Calculated properties

Q: What does HSE06+SOC give for electrons in cubic BAs (F-43m)?
A: The Seebeck coefficient at 600 K (doping 1e+18 per cm³) is -603 μV/K, the Seebeck coefficient at 600 K (doping 1e+19 per cm³) is -406 μV/K, the Seebeck coefficient at 600 K (doping 1e+20 per cm³) is -215 μV/K and the Seebeck coefficient at 600 K (doping 1e+21 per cm³) is -76 μV/K.

Task: estimate the HSE06+SOC result for conduction electrons in Ge2As2Se5 (P-3m1, no. 164).
Answer: Seebeck coefficient at 600 K (doping 1e+18 per cm³) -551 μV/K, Seebeck coefficient at 600 K (doping 1e+19 per cm³) -382 μV/K, Seebeck coefficient at 600 K (doping 1e+20 per cm³) -194 μV/K and Seebeck coefficient at 600 K (doping 1e+21 per cm³) -96 μV/K

Q: What does r2SCAN+SOC give for conduction electrons in Cu2ZnSiSe3S (Cm, no. 8)?
A: The Seebeck coefficient at 600 K (doping 1e+18 per cm³) is -358 μV/K, the Seebeck coefficient at 600 K (doping 1e+19 per cm³) is -177 μV/K and the Seebeck coefficient at 600 K (doping 1e+20 per cm³) is -92 μV/K.

Task: estimate the HSE06+SOC result for conduction electrons in BiNb3O9 (P2_1/m, no. 11).
Answer: Seebeck coefficient at 600 K (doping 1e+18 per cm³) -700 μV/K, Seebeck coefficient at 600 K (doping 1e+19 per cm³) -502 μV/K, Seebeck coefficient at 600 K (doping 1e+20 per cm³) -308 μV/K and Seebeck coefficient at 600 K (doping 1e+21 per cm³) -129 μV/K

Q: What does HSE06+SOC give for holes in the valence band of orthorhombic InVO4?
A: The Seebeck coefficient at 600 K (doping 1e+18 per cm³) is 750 μV/K, the Seebeck coefficient at 600 K (doping 1e+19 per cm³) is 553 μV/K, the Seebeck coefficient at 600 K (doping 1e+20 per cm³) is 361 μV/K and the Seebeck coefficient at 600 K (doping 1e+21 per cm³) is 200 μV/K.

Q: What does r2SCAN+SOC give for holes in the valence band of ordered BaAgSb0.5P0.5 (P-6m2, no. 187) (remark: The undoped crystal's own electrons and holes change the coefficient by 10 μV/K or more up to 10¹⁸ per cm³ at 300 K, up to 10¹⁹ at 600 K and up to 10²⁰ at 900 K, and the second set's often at heavier doping and lower temperature too. Those values hang on the gap, and on giving electrons and holes the same relaxation time. r2SCAN usually makes a gap too narrow. HSE06 gives these bands a gap of 0.38 eV)?
A: The Seebeck coefficient at 600 K (doping 1e+18 per cm³) is 21 μV/K, the Seebeck coefficient at 600 K (doping 1e+19 per cm³) is 107 μV/K and the Seebeck coefficient at 600 K (doping 1e+20 per cm³) is 106 μV/K.

Q: What does HSE06+SOC give for conduction electrons in CaMg2Bi2 (P-3m1, no. 164)?
A: The Seebeck coefficient at 600 K (doping 1e+18 per cm³) is -562 μV/K, the Seebeck coefficient at 600 K (doping 1e+19 per cm³) is -395 μV/K, the Seebeck coefficient at 600 K (doping 1e+20 per cm³) is -211 μV/K and the Seebeck coefficient at 600 K (doping 1e+21 per cm³) is -70 μV/K.

Task: estimate the r2SCAN+SOC result for conduction electrons in PbTe2 (Pa-3, no. 205) (remark: The undoped crystal's own electrons and holes change the coefficient by 10 μV/K or more up to 10¹⁹ per cm³ at 300 K, up to 10²⁰ at 600 K and up to 10²¹ at 900 K, and the second set's often at heavier doping and lower temperature too. Those values, of which some even have their sign reversed, hang on the gap, and on giving electrons and holes the same relaxation time. r2SCAN can close a real gap. HSE06 gives these bands no gap).
Answer: Seebeck coefficient at 600 K (doping 1e+18 per cm³) 26 μV/K, Seebeck coefficient at 600 K (doping 1e+19 per cm³) -8 μV/K, Seebeck coefficient at 600 K (doping 1e+20 per cm³) -196 μV/K and Seebeck coefficient at 600 K (doping 1e+21 per cm³) -113 μV/K

Q: What does HSE06+SOC give for conduction electrons in Ba2InO3Br (P4/nmm, no. 129)?
A: The Seebeck coefficient at 600 K (doping 1e+18 per cm³) is -459 μV/K, the Seebeck coefficient at 600 K (doping 1e+19 per cm³) is -265 μV/K and the Seebeck coefficient at 600 K (doping 1e+20 per cm³) is -107 μV/K.

Task: estimate the r2SCAN+SOC result for holes in the valence band of ordered Mg0.5Zn0.5Se0.5S0.5 (P3m1, no. 156).
Answer: Seebeck coefficient at 600 K (doping 1e+18 per cm³) 644 μV/K, Seebeck coefficient at 600 K (doping 1e+19 per cm³) 447 μV/K, Seebeck coefficient at 600 K (doping 1e+20 per cm³) 260 μV/K and Seebeck coefficient at 600 K (doping 1e+21 per cm³) 116 μV/K

Q: What does r2SCAN+SOC give for conduction electrons in YTiO3F (C2/m, no. 12) (remark: The electrons are so heavy that they may hop rather than move in bands, which the calculation assumes)?
A: The Seebeck coefficient at 600 K (doping 1e+18 per cm³) is -779 μV/K, the Seebeck coefficient at 600 K (doping 1e+19 per cm³) is -580 μV/K, the Seebeck coefficient at 600 K (doping 1e+20 per cm³) is -381 μV/K and the Seebeck coefficient at 600 K (doping 1e+21 per cm³) is -177 μV/K.

Task: estimate the r2SCAN+SOC result for electrons in Sr7CaPd2O12 (R32).
Answer: Seebeck coefficient at 600 K (doping 1e+18 per cm³) -818 μV/K, Seebeck coefficient at 600 K (doping 1e+19 per cm³) -620 μV/K, Seebeck coefficient at 600 K (doping 1e+20 per cm³) -422 μV/K and Seebeck coefficient at 600 K (doping 1e+21 per cm³) -223 μV/K

Q: What does HSE06+SOC give for conduction electrons in orthorhombic SiP2 (Pbam, no. 55)?
A: The Seebeck coefficient at 600 K (doping 1e+18 per cm³) is -657 μV/K, the Seebeck coefficient at 600 K (doping 1e+19 per cm³) is -460 μV/K, the Seebeck coefficient at 600 K (doping 1e+20 per cm³) is -269 μV/K and the Seebeck coefficient at 600 K (doping 1e+21 per cm³) is -106 μV/K.

Task: estimate the r2SCAN+SOC result for holes in the valence band of BaBi2O4 (R-3m, no. 166).
Answer: Seebeck coefficient at 600 K (doping 1e+18 per cm³) 737 μV/K, Seebeck coefficient at 600 K (doping 1e+19 per cm³) 538 μV/K, Seebeck coefficient at 600 K (doping 1e+20 per cm³) 340 μV/K and Seebeck coefficient at 600 K (doping 1e+21 per cm³) 146 μV/K

Q: What does r2SCAN+SOC give for electrons in Ga4Sb3As (I-42m) (remark: The undoped crystal's own electrons and holes change the coefficient by 10 μV/K or more up to 10¹⁸ per cm³ at 600 K and up to 10¹⁹ at 900 K, and the second set's often at heavier doping and lower temperature too. Those values hang on the gap, and on giving electrons and holes the same relaxation time. r2SCAN usually makes a gap too narrow. HSE06 gives these bands a gap of 0.73 eV)?
A: The Seebeck coefficient at 600 K (doping 1e+18 per cm³) is -349 μV/K, the Seebeck coefficient at 600 K (doping 1e+19 per cm³) is -220 μV/K and the Seebeck coefficient at 600 K (doping 1e+20 per cm³) is -104 μV/K.

Task: estimate the r2SCAN+SOC result for conduction electrons in CaAs3 (P-1, no. 2) (remark: The undoped crystal's own electrons and holes change the coefficient by 10 μV/K or more up to 10¹⁹ per cm³ at 300 K, up to 10²⁰ at 600 K and up to 10²⁰ at 900 K, and the second set's often at heavier doping and lower temperature too. Those values, of which some even have their sign reversed, hang on the overlap, and on giving electrons and holes the same relaxation time. r2SCAN can close a real gap).
Answer: Seebeck coefficient at 600 K (doping 1e+18 per cm³) -3 μV/K, Seebeck coefficient at 600 K (doping 1e+19 per cm³) -23 μV/K and Seebeck coefficient at 600 K (doping 1e+20 per cm³) -95 μV/K

Task: estimate the HSE06+SOC result for conduction electrons in Ca2InAlS5 (Cmc2_1, no. 36).
Answer: Seebeck coefficient at 600 K (doping 1e+18 per cm³) -644 μV/K, Seebeck coefficient at 600 K (doping 1e+19 per cm³) -446 μV/K, Seebeck coefficient at 600 K (doping 1e+20 per cm³) -250 μV/K and Seebeck coefficient at 600 K (doping 1e+21 per cm³) -83 μV/K

Q: What does HSE06+SOC give for holes in BiTa2O6F (Imma)?
A: The Seebeck coefficient at 600 K (doping 1e+18 per cm³) is 824 μV/K, the Seebeck coefficient at 600 K (doping 1e+19 per cm³) is 626 μV/K, the Seebeck coefficient at 600 K (doping 1e+20 per cm³) is 428 μV/K and the Seebeck coefficient at 600 K (doping 1e+21 per cm³) is 229 μV/K.

Task: estimate the HSE06+SOC result for electrons in Ca2V2O7 (P-1) (remark: The electrons are so heavy that they may hop rather than move in bands, which the calculation assumes).
Answer: Seebeck coefficient at 600 K (doping 1e+18 per cm³) -871 μV/K, Seebeck coefficient at 600 K (doping 1e+19 per cm³) -672 μV/K, Seebeck coefficient at 600 K (doping 1e+20 per cm³) -474 μV/K and Seebeck coefficient at 600 K (doping 1e+21 per cm³) -275 μV/K

Q: What does HSE06+SOC give for conduction electrons in ordered Cd0.25Zn0.75Se (Amm2, no. 38)?
A: The Seebeck coefficient at 600 K (doping 1e+18 per cm³) is -327 μV/K, the Seebeck coefficient at 600 K (doping 1e+19 per cm³) is -148 μV/K and the Seebeck coefficient at 600 K (doping 1e+20 per cm³) is -44 μV/K.

Q: What does r2SCAN+SOC give for holes in the valence band of Te (R-3, no. 148) (remark: The undoped crystal's own electrons and holes change the coefficient by 10 μV/K or more up to 10¹⁸ per cm³ at 600 K and up to 10²⁰ at 900 K, and the second set's often at heavier doping and lower temperature too. Those values hang on the gap, and on giving electrons and holes the same relaxation time. r2SCAN usually makes a gap too narrow. HSE06 gives these bands a gap of 0.77 eV)?
A: The Seebeck coefficient at 600 K (doping 1e+18 per cm³) is 367 μV/K, the Seebeck coefficient at 600 K (doping 1e+19 per cm³) is 474 μV/K, the Seebeck coefficient at 600 K (doping 1e+20 per cm³) is 289 μV/K and the Seebeck coefficient at 600 K (doping 1e+21 per cm³) is 116 μV/K.

Q: What does HSE06+SOC give for electrons in YOF (Fddd)?
A: The Seebeck coefficient at 600 K (doping 1e+18 per cm³) is -506 μV/K, the Seebeck coefficient at 600 K (doping 1e+19 per cm³) is -311 μV/K and the Seebeck coefficient at 600 K (doping 1e+20 per cm³) is -134 μV/K.

Task: estimate the r2SCAN+SOC result for holes in Cu2MoO4 (Fddd).
Answer: Seebeck coefficient at 600 K (doping 1e+18 per cm³) 646 μV/K, Seebeck coefficient at 600 K (doping 1e+19 per cm³) 448 μV/K, Seebeck coefficient at 600 K (doping 1e+20 per cm³) 254 μV/K and Seebeck coefficient at 600 K (doping 1e+21 per cm³) 90 μV/K

Q: What does r2SCAN+SOC give for holes in the valence band of ordered AgGa0.5Al0.5Te2 (I-4, no. 82)?
A: The Seebeck coefficient at 600 K (doping 1e+18 per cm³) is 541 μV/K, the Seebeck coefficient at 600 K (doping 1e+19 per cm³) is 348 μV/K, the Seebeck coefficient at 600 K (doping 1e+20 per cm³) is 184 μV/K and the Seebeck coefficient at 600 K (doping 1e+21 per cm³) is 71 μV/K.